Compound	Symmetry	Functional	Room-temperature resistivity [uOhm cm]
AgAl4Ni2Rh	P4/mmm	GGA-PBEsol	12.6